DFT results

amorphous SiO$_2$ with 4.1 OH per 100 Å² of surface, pivalic acid adsorbed, 1.45 nm² cell
functional: transition-state theory on HSE06-D3(BJ)//r2SCAN+rVV10
remark: not checked against measurements; one patch of a glass that a learned potential made; the slab has a lower form
Arrhenius activation energy of molecular desorption at 250 °C: 1.26 eV
log10 k$_{des}$ (k$_{des}$ in s⁻¹) for desorption of the intact molecule at 150 °C: 3.6
log10 k$_{des}$ (k$_{des}$ in s⁻¹) for desorption of the intact molecule at 250 °C: 6.5
log10 k$_{des}$ (k$_{des}$ in s⁻¹) for desorption of the intact molecule at 350 °C: 8.5
log10 k$_{des}$ (k$_{des}$ in s⁻¹) for desorption of the intact molecule at 450 °C: 9.8

Pca2₁ Hf$_{0.5}$Zr$_{0.5}$O$_2$ with 6.25% Gd on cation sites, compensated by vacancies on 1.56% of O sites, stress-free, one quasi-random Hf15Zr15Gd2O63 cell
functional: DFT-PBEsol
remark: not checked against measurements
bulk modulus (Voigt–Reuss–Hill average): 206 GPa
arithmetic mean of the Voigt and Reuss shear moduli: 99 GPa

the gas-phase dissociative electron attachment e⁻ + SbO(OH) → SbO + OH⁻
functional: r2SCAN-D4//ωB97X-D3(BJ)
remark: not checked against measurements
thermodynamic threshold energy at 0 K: 2.02 eV

dissociation step HI(a) → H(a) + I(a) on CsCl-type RuSi(110) terminated by both Ru and Si
functional: rev-vdW-DF2
remark: not checked against measurements
ΔE$_r$ (each adsorbed species calculated separately): -1.26 eV

Li and V co-doped wurtzite AlN (16.7% and 16.7% of cation sites, respectively), stress-free, one quasi-random Al32Li8V8N48 cell
functional: r2SCAN+rVV10
remark: only r2SCAN+rVV10 found the lowest electronic state
theoretical density: 3.257 g/cm^3

HfCl$_4$/hydroxylated bixbyite Y$_2$O$_3$(111), bridging OH density 3.1 nm⁻², coverage 0.52 per nm², intact
functional: r2SCAN+rVV10
remark: at best metastable, as a reacted form is lower in r2SCAN+rVV10; a bond of the surface opens
minimum Cl-Y distance between adsorbate Cl and surface Y: 2.90 Å
minimum Hf-O distance between adsorbate Hf and surface O: 2.02 Å
d$_{min}$(H···Cl) for O-H···Cl hydrogen bonds donated by the surface: 2.41 Å
largest Δd(Hf-Cl) on adsorption: 0.279 Å

reaction Ru(C2H5)Cp(CO)2* → Ru(C2H5)Cp(CO)* + CO* on Ru(10-11)
functional: harmonic transition-state theory on RPBE//rev-vdW-DF2
remark: the saddle is mainly another motion than the bond's breaking
log10 of the forward rate coefficient in s⁻¹ at 200 °C: 11.4
log10 of the forward rate coefficient in s⁻¹ at 300 °C: 11.6
log10 of the forward rate coefficient in s⁻¹ at 400 °C: 11.8
log10 of the reaction probability per incident gas molecule at 300 °C: -2.1

Cu$_2$O(100) slab with 5.6 bridge-bonded OH per nm² (native Cu oxide model), TiCl4 adsorbed, 1.43 nm² cell
functional: optB88-vdW//r2SCAN+rVV10
remark: not checked against measurements; includes a rearrangement of the surface
adsorption energy for molecular (undissociated) adsorption, negative if favorable: -1.09 eV

(110) twin boundary in C54 TiSi$_2$, with a the shortest axis and c the longest
functional: RPBE
remark: not checked against measurements; a lower structure may exist
work of separation of the interface: 2.73 J/m^2

anatase TiO$_2$:Bi (2 Bi replacing Ti, 1 O vacancy, 16-formula-unit cell), lowest arrangement found, stress-free, space group P-1
functional: r2SCAN+rVV10
remark: not checked against measurements; the anatase cell is partly reconstructed
avg. bond distance for Ti: 1.937 Å
minimum bond length around Ti: 1.794 Å
effective coordination number (ECN) of titanium: 5.6
maximum displacement of titanium atoms from their ideal sites: 0.36 Å
avg. bond distance for Bi: 2.226 Å
minimum bond length around Bi: 2.168 Å

amorphous Ga-Zn oxide (Ga:Zn = 2:1), Zn atom (bonded to 4 O; to 5 O without the defect; 3.15 Å from the defect) at an O vacancy holding one H (charge -1; as H on metal; the missing O was bonded to 3 Ga; nearest metals Ga at 1.9 Å, Ga at 1.9 Å, Ga at 2.3 Å, Zn at 3.2 Å and Ga at 3.3 Å)
functional: LAK on r2SCAN geometries
remark: such values missed their lab check; a learned potential made the glass; metals trap two of the electrons, and in HSE06 such forms are almost never as stable as charge +1
⁶⁷Zn quadrupole coupling constant (C_Q): -22.3 MHz

Al(acac)(CH$_3$) on the Cu(111) surface, acac: acetylacetonate
functional: RPBE//rev-vdW-DF2
remark: the same calculation in rev-vdW-DF2 missed its lab check
formation energy w.r.t. Al(s) + CH$_4$(g) + H$_2$O(g) + H$_2$(g): 5.25 eV

bare α-Al2O3(0001), reaction Al* + BCl3(g) → [1 B in Al's place]* + AlCl3(g) at a top Al atom (originally bonded to 3 O), 1.37 nm² cell
functional: HSE06-D3(BJ)//r2SCAN+rVV10
remark: not checked against measurements
conversion-step reaction energy (negative = exothermic): -1.45 eV

water-induced Ge–H scission in GeH$_3$-H under aqueous conditions, 3 further explicit waters, in pure water, direct path with no adduct
functional: DLPNO-CCSD(T)/CBS//B3LYP-D4 plus ωB97M-V/SMD solvation
remark: this method missed its lab check
relative Gibbs energy of the pre-reactive complex (25 °C, separated reactants as zero): 19.6 kJ mol⁻¹
G(TS) − ΣG(isolated reactants) at 25 °C for Ge–O formation and Ge–H scission with transfer of 4 H: 208.4 kJ mol⁻¹
Gibbs free energy of the product complex relative to the separated reactants at 25 °C: 18.8 kJ mol⁻¹

gaseous ZrEtCl⁻, doublet, anion of: chloro(ethyl)zirconium
functional: B2GP-PLYP-D3(BJ)//ωB97X-D3(BJ)
remark: spin-contaminated
ΔE$_{elec}$ (quartet − doublet): 0.25 eV

C segregated to the coincidence interface between Mo(110) and N-terminated wurtzite AlN(000-1), one solute atom per 0.84 nm², matched at 6:5 surface cells, rotated by 19.5°, AlN strained by 1.4% and -0.6%
functional: RPBE
remark: the same calculation in r2SCAN missed its lab check; an idealized interface, with no sites tried inside the AlN
Rice-Wang ΔW$_{sep}$ per solute, solute retained on the cleaved Mo surface (< 0 embrittling): -0.28 eV

(0001) plane of graphite, one impact of a neutral 42 eV Ar atom, incident along the normal, aimed at a point 0.1 Å from the middle of the widest gap between the top atoms, on a line that passes 1.32 Å from C at the top and 1.36 Å from C at the top, slab at 0 K
functional: r2SCAN molecular dynamics
remark: not checked against measurements; the whole top sheet rose, which only so small a cell allows; one trajectory, not a mean
number of substrate bonds left broken: 0.00

interstitial H near the interface of Al2O3 on 4H-SiC(0001), 4.9 Å into the amorphous Al2O3 from interface 1, the Si face, (0001), of 4H-SiC against Al2O3, bonded to 1 O at charge +1, bonded to 2 Al at charge -1
functional: DFT-HSE06
remark: one site in one model; one charge is only metastable; this method missed its lab check; includes rebonding
total mass-weighted displacement, +1/0: 3.2 amu^½ Å

H atom loss from gaseous BHBr to form BBr
functional: B2GP-PLYP-D3(BJ)//ωB97X-D3(BJ)
remark: not checked against measurements
bond strength (BDE, 0 K): 2.84 eV

amorphous Ga2O3, 14 O atoms (those within 4 Å of the defect) at interstitial H (charge -1; as H on metal; nearest metals Ga at 1.6 Å, Ga at 2.1 Å, Ga at 2.8 Å, Ga at 2.8 Å and Ga at 3.5 Å)
functional: DFT-r2SCAN
remark: not checked against measurements; a learned potential made the glass; usually not the lowest form at this charge; without the cell's charged background, about 0.2 eV higher per unit of positive charge
average initial-state O 1s core-level binding energy shift relative to the same atoms in the defect-free structure: -0.17 eV

cobalt monosilicide [P2$_1$3], freestanding 0.66 nm thick membrane with (100) surface orientation, made, 12 atomic layers, both faces Co/Si-terminated and cut 0.87 Å above the next Co/Si layer, with 5.2 H atoms/nm² adsorbed in an ordered layer on the top face
functional: PBEsol on rescaled r2SCAN geometries
maximum atomic magnetic moment: 0.53 μ_B
minimum atomic magnetic moment m$_{min}$ (negative when opposite to the largest moment): -0.10 μ_B
net total of the atom-resolved magnetic moments (13-atom cell): 0.23 μ_B

Hf(NH$_2$)$_2$(g) dissociating to Hf(NH$_2$)(g) and NH$_2$(g)
functional: B2GP-PLYP-D3(BJ)//ωB97X-D3(BJ)
remark: not checked against measurements; the spin-orbit correction may lower a closed shell slightly too much
bond strength (BDE, 0 K): 4.48 eV

amorphous In2O3, O atom (bonded to 3 In; 3.16 Å from the defect) at an O vacancy (charge 0; the missing O was bonded to 3 In; nearest metals In at 1.8 Å, In at 1.8 Å, In at 2.5 Å, In at 3.4 Å and In at 3.7 Å)
functional: LAK on r2SCAN geometries
remark: such values missed their lab check; a learned potential made the glass
NQCC C_Q for ¹⁷O: 5.27 MHz

reaction SiHN(C(CH3)(NCH(CH3)2))(CH(CH3)2)* → iPr-amd* + SiH* on Ni/Si-terminated NiSi(010) (axes b < a < c), iPr-amd: N,N'-diisopropylacetamidinate
functional: harmonic transition-state theory on RPBE//rev-vdW-DF2
log10 of the forward rate coefficient in s⁻¹ at 200 °C: 12.0
log10 of the forward rate coefficient in s⁻¹ at 300 °C: 12.2
log10 of the forward rate coefficient in s⁻¹ at 400 °C: 12.4
log10(k$_{rev}$/s⁻¹) at 300 °C, per site at unit coverages: 5.7

cyclo[C(CH$_3$)CH$_2$CH$_2$CH$_2$CH]* dissociation to cyclo[C(CH$_3$)CH$_2$CH$_2$CHCH]* + H* over the Sc/Si-terminated (010) surface of ScSi (indexed with c < a < b)
functional: harmonic transition-state theory on rev-vdW-DF2
remark: this method missed its lab check on barriers; the program warned about an electronic state
log10 of the forward rate coefficient in s⁻¹ at 200 °C: 7.2
log10 of the forward rate coefficient in s⁻¹ at 300 °C: 8.1
log10 of the forward rate coefficient in s⁻¹ at 400 °C: 8.7
log10(k$_{rev}$/s⁻¹) at 300 °C, per site at unit coverages: 4.9
log10 of the reaction probability per incident gas molecule at 300 °C: -1.5

La,Ta co-doped antipolar orthorhombic Pbca HfO$_2$ with 3.12% La and 3.12% Ta on the cation sites, stress-free, one quasi-random Hf30LaTaO64 cell
functional: HSE06 on r2SCAN+rVV10 geometries
remark: not checked against measurements
calculated bandgap energy (counting any defect levels): 5.32 eV

amorphous In-Ga-Zn-O (In:Ga:Zn = 2:1:1), O atom (bonded to 2 In, 1 Ga and 1 Zn; 3.27 Å from the defect) at an O vacancy holding two H (charge +2; as one H on metal and a hydroxyl; the missing O was bonded to 1 In, 1 Ga and 2 Zn; nearest metals In at 1.8 Å, Zn at 2.0 Å, Zn at 2.2 Å, Ga at 2.4 Å and Zn at 3.6 Å)
functional: DFT-r2SCAN
remark: not checked against measurements; a learned potential made the glass; without the cell's charged background, about 0.2 eV higher per unit of positive charge; with the core hole its sign may differ
initial-state O 1s core-level binding energy shift relative to the O average in the defect-free film: 0.49 eV
initial-state oxygen 1s core-electron binding energy minus that of the same atom without the defect: -0.06 eV

fluorinated anatase TiO2(001), with 4.7 terminal F per nm², etch step *TiF + *O + HF(g) + H2O(g) → *TiF-F + *O-H + H2O(g) (HF splitting its H-F bond over TiF and O, with H2O as the proton's relay), 1.28 nm² cell
functional: HSE06-D3(BJ)//r2SCAN+rVV10
remark: not checked against measurements; a barrierless path may exist; a higher saddle may lie on the way; the saddle covers only a later part of the step; the saddle covers only part of the step
backward barrier from the adsorbed product state: 0.45 eV

amorphous In-Ga-Zn-O (In:Ga:Zn = 1:4:1), In atom (neighbours O at 2.05, 2.05, 2.16, 2.19, 2.20 and 2.56 Å; nearest metal Ga at 3.02 Å; 4.53 Å from the defect) at an O vacancy (charge +1; the missing O was bonded to 2 Ga; nearest metals Ga at 1.9 Å, Ga at 2.4 Å, Zn at 2.7 Å, Ga at 2.9 Å and Zn at 3.0 Å)
functional: LAK on r2SCAN geometries
remark: a learned potential made the glass; this form is never the stable one in HSE06
atomic s spin population ρ$_s$ in the PAW sphere: 0.003 electrons
spin-up minus spin-down p occupancy of the atom's PAW sphere: 0.000 electrons
d spin density integrated over the atom's PAW sphere: 0.001 electrons

yttrium aluminum garnet (YAG), boron interstitial, with the pure elements as reservoirs
functional: r2SCAN with HSE06 band edges
remark: a lower state may be missing; an unsure finite-size correction; not checked against measurements
E$_{form}$ (E$_F$ at midgap): 1.21 eV
favoured charge state with the Fermi energy at the middle of the band gap: 3 e

reaction Mo((CH3)3CN)2(N(CH3)2)* → Mo((CH3)3CN)2* + N(CH3)2* on Mo(110)
functional: harmonic transition-state theory on optB88-vdW//rev-vdW-DF2
remark: the same calculation in rev-vdW-DF2 missed its lab check on barriers
log10 of the forward rate coefficient in s⁻¹ at 200 °C: 8.6
log10 of the forward rate coefficient in s⁻¹ at 300 °C: 9.3
log10 of the forward rate coefficient in s⁻¹ at 400 °C: 9.9

amorphous In-Ga-Zn-O (In:Ga:Zn = 5:1:3), O atom (bonded to 3 In and 1 Zn at 1.93 to 2.28 Å) (the higher in coupling of 2 such), defect-free, quenched sample 1
functional: r2SCAN with semicore states
remark: such values missed their lab check; a learned potential made the glass
NQCC C_Q for ¹⁷O: 1.98 MHz